| compound | system | theory | remark | harmonic vibrational wavenumber ν̃ [cm^-1] |
|---|---|---|---|---|
| α-cristobalite SiO2(101) with 4.9 single silanols per nm² | band of the O-C stretch of CH2 bonded to C and O (mixed with the C-C stretch of CH3 bonded to C; one mode per cell) at the reacting site after the step O-H* + SiMe3(OEt) → O-SiMe2(OEt)* + CH4, 1.6 nm² cell | PBEsol | such values missed their lab check in r2SCAN+rVV10; the product may have lower forms | 1042 |
| amorphous InGaZnO4 surface with 6.9 OH groups per nm² | loss peak (mostly the O-H stretch of OH bonded to Ga) in the infrared difference spectrum (after less before, reacting groups only, field normal to the surface, 20 cm-1 line width) of the step O-H* + MoO2Cl2 → O-MoO2Cl* + HCl, 1.2 nm² surface cell | r2SCAN+rVV10 | such values missed their lab check in r2SCAN+rVV10; one small patch, and a learned potential made the glass; the product may have lower forms | 3814 |